DFT results

crystal & case & functional & remark & root-mean-square deviation of the formation energy from its site average, charge 0 [eV] \\
\hline
oxygen vacancy in amorphous InGaZnO$_{4}$ & E$_{F}$ − E$_{CBM}$ = 0, Δμ = 0 with respect to ½O$_{2}$ & DD-PBE0 & a learned potential made the glass; not checked against measurements; some of its traps are shallow in r2SCAN, and may ionise in a larger cell & 0.48 \\